Computed values

When the defect pair of interstitial nitrogen and off-center chlorine substituting for ruthenium in hexagonal Ru (P6₃/mmc) (96-atom host supercell) is calculated with PBEsol on rescaled r²SCAN geometries (remark: not checked against measurements; may include binding to the vacancy beside Cl; the interaction reaches far, so further shells and periodic images may matter), the binding energy (of the most stable configuration found, positive if they attract) is 1.040 eV.